## Co₂TeO₆ (space group P4₂/mnm, No. 136)
r2SCAN+U results
rms atomic displacement of cobalt per Cartesian direction at 298 K: 0.046 Å
rms atomic displacement of tellurium per Cartesian direction at 298 K: 0.043 Å
rms atomic displacement of oxygen per Cartesian direction at 298 K: 0.067 Å

## α-Zr₅Si₄
r2SCAN results
phonon free energy F_ph(50 K): 43 meV per atom
phonon free energy F_ph(100 K): 41 meV per atom
phonon free energy F_ph(200 K): 29 meV per atom
phonon free energy F_ph(298 K): 7 meV per atom
phonon free energy F_ph(600 K): -102 meV per atom
phonon free energy F_ph(1000 K): -305 meV per atom